Relaxed structures from a DFT study of N2 adsorbed on Ir(111) precovered with 7.8 Cl per nm²

They can include metastable forms and reference structures, such as a clean host or a free molecule. Learned potentials proposed many of the starting structures, and made any amorphous part.

A slab (Cl8Ir96N2), relaxed in rev-vdW-DF2 with the first 64 atoms held:
106
Lattice="10.9144 0 0 -5.4572 9.4522 0 0 0 30" pbc="T T F"
Ir 1.364 0.788 6
Ir 4.093 0.788 6
Ir 6.822 0.788 6
Ir 9.55 0.788 6
Ir 0 3.151 6
Ir 2.729 3.151 6
Ir 5.457 3.151 6
Ir 8.186 3.151 6
Ir -1.364 5.514 6
Ir 1.364 5.514 6
Ir 4.093 5.514 6
Ir 6.822 5.514 6
Ir -2.729 7.877 6
Ir 0 7.877 6
Ir 2.729 7.877 6
Ir 5.457 7.877 6
Ir 0 0 8.228
Ir 2.729 0 8.228
Ir 5.457 0 8.228
Ir 8.186 0 8.228
Ir -1.364 2.363 8.228
Ir 1.364 2.363 8.228
Ir 4.093 2.363 8.228
Ir 6.822 2.363 8.228
Ir -2.729 4.726 8.228
Ir 0 4.726 8.228
Ir 2.729 4.726 8.228
Ir 5.457 4.726 8.228
Ir -4.093 7.089 8.228
Ir -1.364 7.089 8.228
Ir 1.364 7.089 8.228
Ir 4.093 7.089 8.228
Ir 0 1.575 10.456
Ir 2.729 1.575 10.456
Ir 5.457 1.575 10.456
Ir 8.186 1.575 10.456
Ir -1.364 3.938 10.456
Ir 1.364 3.938 10.456
Ir 4.093 3.938 10.456
Ir 6.822 3.938 10.456
Ir -2.729 6.301 10.456
Ir 0 6.301 10.456
Ir 2.729 6.301 10.456
Ir 5.457 6.301 10.456
Ir -4.093 8.665 10.456
Ir -1.364 8.665 10.456
Ir 1.364 8.665 10.456
Ir 4.093 8.665 10.456
Ir 1.364 0.788 12.684
Ir 4.093 0.788 12.684
Ir 6.822 0.788 12.684
Ir 9.55 0.788 12.684
Ir 0 3.151 12.684
Ir 2.729 3.151 12.684
Ir 5.457 3.151 12.684
Ir 8.186 3.151 12.684
Ir -1.364 5.514 12.684
Ir 1.364 5.514 12.684
Ir 4.093 5.514 12.684
Ir 6.822 5.514 12.684
Ir -2.729 7.877 12.684
Ir 0 7.877 12.684
Ir 2.729 7.877 12.684
Ir 5.457 7.877 12.684
Ir -1.359 2.371 14.902
Ir 4.098 2.37 14.901
Ir -2.72 4.721 14.895
Ir -0.004 4.718 14.902
Ir 2.738 4.721 14.895
Ir 5.453 4.718 14.902
Ir -4.088 7.097 14.902
Ir 1.37 7.097 14.902
Ir -5.448 9.447 14.895
Ir -2.732 9.444 14.901
Ir 0.009 9.447 14.894
Ir 2.725 9.443 14.902
Ir 1.373 2.358 14.962
Ir 6.831 2.358 14.962
Ir -1.355 7.083 14.962
Ir 4.102 7.084 14.963
Ir 0.033 1.582 17.08
Ir 2.716 1.583 17.074
Ir 5.49 1.582 17.079
Ir 8.173 1.583 17.075
Ir 1.375 3.906 17.08
Ir 6.832 3.907 17.08
Ir -2.696 6.308 17.08
Ir -0.013 6.309 17.075
Ir 2.762 6.308 17.081
Ir 5.444 6.309 17.077
Ir -1.354 8.632 17.079
Ir 4.104 8.632 17.081
Ir -1.351 3.931 17.157
Ir 4.106 3.93 17.155
Ir -4.079 8.657 17.155
Ir 1.377 8.657 17.155
Cl 4.102 0.783 18.947
Cl 6.828 5.51 18.948
Cl 9.558 0.781 18.951
Cl 1.373 5.51 18.951
Cl -1.353 3.932 19.485
Cl 4.103 3.922 19.482
Cl -4.073 8.665 19.483
Cl 1.371 8.661 19.481
N 4.545 6.832 21.394
N 3.662 7.375 21.762

A slab (Cl8Ir96N2), relaxed in rev-vdW-DF2 with the first 64 atoms held:
106
Lattice="10.9144 0 0 -5.4572 9.4522 0 0 0 30" pbc="T T F"
Ir 1.364 0.788 6
Ir 4.093 0.788 6
Ir 6.822 0.788 6
Ir 9.55 0.788 6
Ir 0 3.151 6
Ir 2.729 3.151 6
Ir 5.457 3.151 6
Ir 8.186 3.151 6
Ir -1.364 5.514 6
Ir 1.364 5.514 6
Ir 4.093 5.514 6
Ir 6.822 5.514 6
Ir -2.729 7.877 6
Ir 0 7.877 6
Ir 2.729 7.877 6
Ir 5.457 7.877 6
Ir 0 0 8.228
Ir 2.729 0 8.228
Ir 5.457 0 8.228
Ir 8.186 0 8.228
Ir -1.364 2.363 8.228
Ir 1.364 2.363 8.228
Ir 4.093 2.363 8.228
Ir 6.822 2.363 8.228
Ir -2.729 4.726 8.228
Ir 0 4.726 8.228
Ir 2.729 4.726 8.228
Ir 5.457 4.726 8.228
Ir -4.093 7.089 8.228
Ir -1.364 7.089 8.228
Ir 1.364 7.089 8.228
Ir 4.093 7.089 8.228
Ir 0 1.575 10.456
Ir 2.729 1.575 10.456
Ir 5.457 1.575 10.456
Ir 8.186 1.575 10.456
Ir -1.364 3.938 10.456
Ir 1.364 3.938 10.456
Ir 4.093 3.938 10.456
Ir 6.822 3.938 10.456
Ir -2.729 6.301 10.456
Ir 0 6.301 10.456
Ir 2.729 6.301 10.456
Ir 5.457 6.301 10.456
Ir -4.093 8.665 10.456
Ir -1.364 8.665 10.456
Ir 1.364 8.665 10.456
Ir 4.093 8.665 10.456
Ir 1.364 0.788 12.684
Ir 4.093 0.788 12.684
Ir 6.822 0.788 12.684
Ir 9.55 0.788 12.684
Ir 0 3.151 12.684
Ir 2.729 3.151 12.684
Ir 5.457 3.151 12.684
Ir 8.186 3.151 12.684
Ir -1.364 5.514 12.684
Ir 1.364 5.514 12.684
Ir 4.093 5.514 12.684
Ir 6.822 5.514 12.684
Ir -2.729 7.877 12.684
Ir 0 7.877 12.684
Ir 2.729 7.877 12.684
Ir 5.457 7.877 12.684
Ir 2.733 0.007 14.869
Ir 5.468 0.008 14.937
Ir 1.349 2.37 14.889
Ir 4.091 2.351 14.934
Ir -2.717 4.712 14.939
Ir -0.004 4.731 14.935
Ir 2.73 4.724 14.854
Ir 5.461 4.702 14.888
Ir -1.352 7.082 14.871
Ir 1.386 7.098 14.887
Ir 4.107 7.09 14.934
Ir 6.819 7.082 14.873
Ir 5.447 9.448 14.936
Ir 8.194 0.002 14.973
Ir 6.828 2.356 14.967
Ir 9.549 2.359 14.969
Ir 4.072 3.924 17.043
Ir 1.372 3.962 17.047
Ir -2.689 6.292 17.037
Ir 2.759 6.28 17.044
Ir -4.1 8.636 17.03
Ir -1.369 8.688 17.03
Ir 0.024 1.579 17.103
Ir 2.707 1.584 17.081
Ir 6.809 3.94 17.103
Ir 0.034 6.314 17.078
Ir 5.47 6.264 17.079
Ir 1.373 8.642 17.106
Ir 5.429 1.567 17.155
Ir 8.193 1.569 17.23
Ir -1.344 3.963 17.152
Ir 4.126 8.628 17.155
Cl 2.738 4.719 19.045
Cl -2.722 7.877 18.977
Cl 1.331 1.529 19.143
Cl 6.198 5.099 19.142
Cl 0.679 7.537 19.141
N 8.198 1.568 19.17
Cl 5.077 1.587 19.449
Cl -1.144 4.265 19.446
Cl 4.289 8.305 19.448
N 8.2 1.566 20.284

A slab (Cl8Ir96N2), relaxed in rev-vdW-DF2 with the first 64 atoms held:
106
Lattice="10.9144 0 0 -5.4572 9.4522 0 0 0 30" pbc="T T F"
Ir 1.364 0.788 6
Ir 4.093 0.788 6
Ir 6.822 0.788 6
Ir 9.55 0.788 6
Ir 0 3.151 6
Ir 2.729 3.151 6
Ir 5.457 3.151 6
Ir 8.186 3.151 6
Ir -1.364 5.514 6
Ir 1.364 5.514 6
Ir 4.093 5.514 6
Ir 6.822 5.514 6
Ir -2.729 7.877 6
Ir 0 7.877 6
Ir 2.729 7.877 6
Ir 5.457 7.877 6
Ir 0 0 8.228
Ir 2.729 0 8.228
Ir 5.457 0 8.228
Ir 8.186 0 8.228
Ir -1.364 2.363 8.228
Ir 1.364 2.363 8.228
Ir 4.093 2.363 8.228
Ir 6.822 2.363 8.228
Ir -2.729 4.726 8.228
Ir 0 4.726 8.228
Ir 2.729 4.726 8.228
Ir 5.457 4.726 8.228
Ir -4.093 7.089 8.228
Ir -1.364 7.089 8.228
Ir 1.364 7.089 8.228
Ir 4.093 7.089 8.228
Ir 0 1.575 10.456
Ir 2.729 1.575 10.456
Ir 5.457 1.575 10.456
Ir 8.186 1.575 10.456
Ir -1.364 3.938 10.456
Ir 1.364 3.938 10.456
Ir 4.093 3.938 10.456
Ir 6.822 3.938 10.456
Ir -2.729 6.301 10.456
Ir 0 6.301 10.456
Ir 2.729 6.301 10.456
Ir 5.457 6.301 10.456
Ir -4.093 8.665 10.456
Ir -1.364 8.665 10.456
Ir 1.364 8.665 10.456
Ir 4.093 8.665 10.456
Ir 1.364 0.788 12.684
Ir 4.093 0.788 12.684
Ir 6.822 0.788 12.684
Ir 9.55 0.788 12.684
Ir 0 3.151 12.684
Ir 2.729 3.151 12.684
Ir 5.457 3.151 12.684
Ir 8.186 3.151 12.684
Ir -1.364 5.514 12.684
Ir 1.364 5.514 12.684
Ir 4.093 5.514 12.684
Ir 6.822 5.514 12.684
Ir -2.729 7.877 12.684
Ir 0 7.877 12.684
Ir 2.729 7.877 12.684
Ir 5.457 7.877 12.684
Ir 2.735 0.013 14.908
Ir 8.193 0.013 14.908
Ir -1.352 2.352 14.899
Ir 1.358 2.351 14.899
Ir 4.105 2.353 14.899
Ir 6.815 2.351 14.899
Ir -2.722 4.739 14.908
Ir 2.736 4.739 14.908
Ir -1.352 7.078 14.899
Ir 1.358 7.077 14.899
Ir 4.105 7.079 14.898
Ir 6.815 7.077 14.899
Ir 0.004 4.706 14.954
Ir 5.461 4.707 14.954
Ir 0.004 9.432 14.952
Ir 5.461 9.433 14.953
Ir 0.011 1.547 17.146
Ir 2.737 1.548 17.063
Ir 5.468 1.546 17.143
Ir 8.194 1.548 17.063
Ir -1.339 3.934 17.08
Ir 1.356 3.934 17.076
Ir 4.12 3.934 17.081
Ir 6.812 3.934 17.077
Ir -2.72 6.274 17.063
Ir 0.011 6.273 17.146
Ir 2.737 6.274 17.063
Ir 5.468 6.275 17.145
Ir -4.102 8.661 17.075
Ir -1.338 8.66 17.078
Ir 1.355 8.66 17.075
Ir 4.119 8.661 17.079
Cl 2.738 3.177 18.982
Cl 8.19 3.177 18.982
Cl -2.721 7.904 18.98
Cl 2.734 7.904 18.979
Cl 0.006 1.322 19.46
Cl 5.463 1.297 19.455
Cl 0.006 6.047 19.46
Cl 5.463 6.069 19.459
N 4.96 3.708 22.127
N 6.06 3.693 22.097

A slab (Cl8Ir96N2), relaxed in rev-vdW-DF2 with the first 64 atoms held:
106
Lattice="10.9144 0 0 -5.4572 9.4522 0 0 0 30" pbc="T T F"
Ir 1.364 0.788 6
Ir 4.093 0.788 6
Ir 6.822 0.788 6
Ir 9.55 0.788 6
Ir 0 3.151 6
Ir 2.729 3.151 6
Ir 5.457 3.151 6
Ir 8.186 3.151 6
Ir -1.364 5.514 6
Ir 1.364 5.514 6
Ir 4.093 5.514 6
Ir 6.822 5.514 6
Ir -2.729 7.877 6
Ir 0 7.877 6
Ir 2.729 7.877 6
Ir 5.457 7.877 6
Ir 0 0 8.228
Ir 2.729 0 8.228
Ir 5.457 0 8.228
Ir 8.186 0 8.228
Ir -1.364 2.363 8.228
Ir 1.364 2.363 8.228
Ir 4.093 2.363 8.228
Ir 6.822 2.363 8.228
Ir -2.729 4.726 8.228
Ir 0 4.726 8.228
Ir 2.729 4.726 8.228
Ir 5.457 4.726 8.228
Ir -4.093 7.089 8.228
Ir -1.364 7.089 8.228
Ir 1.364 7.089 8.228
Ir 4.093 7.089 8.228
Ir 0 1.575 10.456
Ir 2.729 1.575 10.456
Ir 5.457 1.575 10.456
Ir 8.186 1.575 10.456
Ir -1.364 3.938 10.456
Ir 1.364 3.938 10.456
Ir 4.093 3.938 10.456
Ir 6.822 3.938 10.456
Ir -2.729 6.301 10.456
Ir 0 6.301 10.456
Ir 2.729 6.301 10.456
Ir 5.457 6.301 10.456
Ir -4.093 8.665 10.456
Ir -1.364 8.665 10.456
Ir 1.364 8.665 10.456
Ir 4.093 8.665 10.456
Ir 1.364 0.788 12.684
Ir 4.093 0.788 12.684
Ir 6.822 0.788 12.684
Ir 9.55 0.788 12.684
Ir 0 3.151 12.684
Ir 2.729 3.151 12.684
Ir 5.457 3.151 12.684
Ir 8.186 3.151 12.684
Ir -1.364 5.514 12.684
Ir 1.364 5.514 12.684
Ir 4.093 5.514 12.684
Ir 6.822 5.514 12.684
Ir -2.729 7.877 12.684
Ir 0 7.877 12.684
Ir 2.729 7.877 12.684
Ir 5.457 7.877 12.684
Ir 2.731 0.011 14.936
Ir 5.458 0.004 14.867
Ir 8.2 0.004 14.907
Ir 4.093 2.356 14.945
Ir 6.837 2.375 14.885
Ir -2.717 4.725 14.943
Ir 5.455 4.72 14.861
Ir -4.091 7.096 14.87
Ir -1.366 7.073 14.879
Ir 1.371 7.072 14.877
Ir 4.099 7.089 14.869
Ir 0.011 0.006 14.958
Ir -1.353 2.364 14.966
Ir 1.371 2.361 14.987
Ir 0.007 4.704 14.97
Ir 2.725 4.715 14.952
Ir 5.463 6.297 17.001
Ir 1.377 8.649 17.001
Ir -1.345 8.666 17.036
Ir 5.495 1.568 17.07
Ir 8.184 1.577 17.091
Ir 4.113 3.946 17.083
Ir 6.808 3.968 17.061
Ir -2.751 6.309 17.076
Ir 0.005 6.283 17.068
Ir 2.765 6.306 17.08
Ir -4.084 8.64 17.093
Ir 4.101 8.642 17.088
Ir -0.002 1.55 17.244
Ir 2.78 1.551 17.158
Ir -1.386 3.956 17.16
Ir 1.389 3.96 17.171
Cl -0.103 7.752 19.007
Cl 6.894 1.357 19.125
Cl 5.398 4.357 19.102
Cl -3.553 7.432 19.139
Cl 3.465 7.526 19.15
N -0.081 1.401 19.174
Cl 3.126 1.363 19.438
Cl -1.718 4.152 19.442
Cl 1.588 4.291 19.442
N -0.157 1.259 20.278

A slab (Cl8Ir96N2), relaxed in rev-vdW-DF2 with the first 64 atoms held:
106
Lattice="10.9144 0 0 -5.4572 9.4522 0 0 0 30" pbc="T T F"
Ir 1.364 0.788 6
Ir 4.093 0.788 6
Ir 6.822 0.788 6
Ir 9.55 0.788 6
Ir 0 3.151 6
Ir 2.729 3.151 6
Ir 5.457 3.151 6
Ir 8.186 3.151 6
Ir -1.364 5.514 6
Ir 1.364 5.514 6
Ir 4.093 5.514 6
Ir 6.822 5.514 6
Ir -2.729 7.877 6
Ir 0 7.877 6
Ir 2.729 7.877 6
Ir 5.457 7.877 6
Ir 0 0 8.228
Ir 2.729 0 8.228
Ir 5.457 0 8.228
Ir 8.186 0 8.228
Ir -1.364 2.363 8.228
Ir 1.364 2.363 8.228
Ir 4.093 2.363 8.228
Ir 6.822 2.363 8.228
Ir -2.729 4.726 8.228
Ir 0 4.726 8.228
Ir 2.729 4.726 8.228
Ir 5.457 4.726 8.228
Ir -4.093 7.089 8.228
Ir -1.364 7.089 8.228
Ir 1.364 7.089 8.228
Ir 4.093 7.089 8.228
Ir 0 1.575 10.456
Ir 2.729 1.575 10.456
Ir 5.457 1.575 10.456
Ir 8.186 1.575 10.456
Ir -1.364 3.938 10.456
Ir 1.364 3.938 10.456
Ir 4.093 3.938 10.456
Ir 6.822 3.938 10.456
Ir -2.729 6.301 10.456
Ir 0 6.301 10.456
Ir 2.729 6.301 10.456
Ir 5.457 6.301 10.456
Ir -4.093 8.665 10.456
Ir -1.364 8.665 10.456
Ir 1.364 8.665 10.456
Ir 4.093 8.665 10.456
Ir 1.364 0.788 12.684
Ir 4.093 0.788 12.684
Ir 6.822 0.788 12.684
Ir 9.55 0.788 12.684
Ir 0 3.151 12.684
Ir 2.729 3.151 12.684
Ir 5.457 3.151 12.684
Ir 8.186 3.151 12.684
Ir -1.364 5.514 12.684
Ir 1.364 5.514 12.684
Ir 4.093 5.514 12.684
Ir 6.822 5.514 12.684
Ir -2.729 7.877 12.684
Ir 0 7.877 12.684
Ir 2.729 7.877 12.684
Ir 5.457 7.877 12.684
Ir 2.73 0.011 14.936
Ir 5.458 0.004 14.867
Ir 8.199 0.004 14.908
Ir 4.093 2.356 14.945
Ir 6.837 2.375 14.885
Ir -2.717 4.726 14.943
Ir 5.455 4.72 14.86
Ir -4.091 7.096 14.871
Ir -1.366 7.073 14.879
Ir 1.37 7.073 14.877
Ir 4.099 7.09 14.869
Ir 0.01 0.006 14.959
Ir -1.353 2.364 14.967
Ir 1.37 2.361 14.987
Ir 0.007 4.704 14.97
Ir 2.725 4.716 14.951
Ir 5.462 6.296 17.002
Ir 1.377 8.649 17.002
Ir -1.345 8.667 17.035
Ir 5.495 1.57 17.07
Ir 8.182 1.577 17.092
Ir 4.112 3.946 17.082
Ir 6.808 3.968 17.059
Ir -2.751 6.309 17.077
Ir 0.004 6.282 17.067
Ir 2.764 6.306 17.08
Ir -4.084 8.64 17.094
Ir 4.101 8.642 17.089
Ir -0.002 1.55 17.244
Ir 2.78 1.552 17.158
Ir -1.386 3.957 17.16
Ir 1.388 3.96 17.17
Cl -0.086 7.764 19.003
Cl 6.893 1.377 19.129
Cl 5.396 4.383 19.098
Cl -3.536 7.442 19.14
N -0.078 1.403 19.175
Cl 3.467 7.529 19.15
Cl 3.129 1.374 19.438
Cl -1.715 4.157 19.442
Cl 1.587 4.298 19.441
N -0.15 1.263 20.279

A slab (Cl8Ir96), relaxed in rev-vdW-DF2 with the first 64 atoms held:
104
Lattice="10.9144 0 0 -5.4572 9.4522 0 0 0 30" pbc="T T F"
Ir 1.364 0.788 6
Ir 4.093 0.788 6
Ir 6.822 0.788 6
Ir 9.55 0.788 6
Ir 0 3.151 6
Ir 2.729 3.151 6
Ir 5.457 3.151 6
Ir 8.186 3.151 6
Ir -1.364 5.514 6
Ir 1.364 5.514 6
Ir 4.093 5.514 6
Ir 6.822 5.514 6
Ir -2.729 7.877 6
Ir 0 7.877 6
Ir 2.729 7.877 6
Ir 5.457 7.877 6
Ir 0 0 8.228
Ir 2.729 0 8.228
Ir 5.457 0 8.228
Ir 8.186 0 8.228
Ir -1.364 2.363 8.228
Ir 1.364 2.363 8.228
Ir 4.093 2.363 8.228
Ir 6.822 2.363 8.228
Ir -2.729 4.726 8.228
Ir 0 4.726 8.228
Ir 2.729 4.726 8.228
Ir 5.457 4.726 8.228
Ir -4.093 7.089 8.228
Ir -1.364 7.089 8.228
Ir 1.364 7.089 8.228
Ir 4.093 7.089 8.228
Ir 0 1.575 10.456
Ir 2.729 1.575 10.456
Ir 5.457 1.575 10.456
Ir 8.186 1.575 10.456
Ir -1.364 3.938 10.456
Ir 1.364 3.938 10.456
Ir 4.093 3.938 10.456
Ir 6.822 3.938 10.456
Ir -2.729 6.301 10.456
Ir 0 6.301 10.456
Ir 2.729 6.301 10.456
Ir 5.457 6.301 10.456
Ir -4.093 8.665 10.456
Ir -1.364 8.665 10.456
Ir 1.364 8.665 10.456
Ir 4.093 8.665 10.456
Ir 1.364 0.788 12.684
Ir 4.093 0.788 12.684
Ir 6.822 0.788 12.684
Ir 9.55 0.788 12.684
Ir 0 3.151 12.684
Ir 2.729 3.151 12.684
Ir 5.457 3.151 12.684
Ir 8.186 3.151 12.684
Ir -1.364 5.514 12.684
Ir 1.364 5.514 12.684
Ir 4.093 5.514 12.684
Ir 6.822 5.514 12.684
Ir -2.729 7.877 12.684
Ir 0 7.877 12.684
Ir 2.729 7.877 12.684
Ir 5.457 7.877 12.684
Ir 2.735 0.009 14.876
Ir 5.46 0.002 14.939
Ir -1.353 2.362 14.941
Ir 1.358 2.373 14.889
Ir 4.093 2.35 14.945
Ir 6.823 2.365 14.941
Ir -2.718 4.723 14.94
Ir -0.004 4.73 14.946
Ir 2.731 4.723 14.858
Ir 5.455 4.708 14.887
Ir -1.353 7.081 14.877
Ir 1.385 7.089 14.887
Ir 4.107 7.09 14.945
Ir 6.818 7.082 14.88
Ir 2.732 9.442 14.944
Ir 5.455 9.444 14.937
Ir -2.685 6.29 17.046
Ir -4.105 8.634 17.037
Ir -1.369 8.695 17.038
Ir 0.008 1.582 17.104
Ir 2.715 1.583 17.093
Ir 8.193 1.57 17.076
Ir 4.075 3.921 17.05
Ir 6.816 3.926 17.104
Ir 1.369 3.962 17.056
Ir 0.03 6.308 17.087
Ir 2.763 6.283 17.052
Ir 5.468 6.272 17.091
Ir 1.382 8.653 17.111
Ir 5.471 1.567 17.164
Ir -1.362 3.933 17.165
Ir 4.105 8.664 17.163
Cl 2.74 4.721 19.05
Cl -2.722 7.877 18.982
Cl 1.363 1.527 19.134
Cl 6.186 5.131 19.134
Cl 0.656 7.503 19.133
Cl 5.44 1.584 19.473
Cl -1.325 3.955 19.473
Cl 4.112 8.621 19.472
